DFT results

## Sr2SnPbSi [Pm, monoclinic], (010) plane strained biaxially by -2.4%
hybrid DFT (HSE06) results
computed E_gap: 0.00 eV

## CsZnAs [P63/mmc, hexagonal]
hybrid DFT (HSE06) results
computed Eg (direct): 1.022 eV